W6Re2AuC7 (P-6m2), (0001) surface; r²SCAN; E_surf 1.82 J/m2
Co3Sn7 (Im-3m), (211) surface, no spin; r²SCAN; E_surf 0.60 J/m2
CaMgNi₄(110) slab (F4̄3m); r²SCAN; E_surf 1.52 J/m2
BPO₄NH₃(101̄1) slab (P3); r²SCAN+D4 (remark: may be polar); E_surf 1.06 J/m2